Calculated properties

[PBEsol, harmonic] LaAu₂ (space group P6/mmm): lowest optical phonon at Γ (negative if imaginary) by PBEsol = 57 cm⁻¹, highest phonon at Γ without the LO shift by PBEsol = 134 cm⁻¹, lowest phonon among the waves that double the cell (negative if imaginary) by PBEsol = -25 cm⁻¹, most imaginary phonon (negative, or 0 if there is none) by PBEsol = -25 cm⁻¹, top of the phonon spectrum by PBEsol = 156 cm⁻¹
[r2SCAN+rVV10] K₂SiSe₄ (space group C2/m): net magnetic moment = 0.00 μB/atom
[r2SCAN meta-GGA] Ra₂LaBiO₆ (space group R-3): computed least direct gap = 2.74 eV
[r2SCAN meta-GGA] LiAlS₂ (space group Pna2₁): computed band gap = 4.78 eV
[r2SCAN+U] LuFeO₂(OH)₂ (space group Cc): density = 6.40 g/cm³
[r2SCAN+rVV10] NaLuSe2 (space group R-3m): formation energy = -1.93 eV/atom
[r2SCAN meta-GGA] Sr₂PtSi₃ (space group Fmmm): formation energy = -0.82 eV/atom
[r2SCAN meta-GGA] Na₅Ni₃O₈ (space group C2/m): density = 4.37 g/cm³, energy above competing phases = 43 meV/atom, cohesive energy = 3.97 eV/atom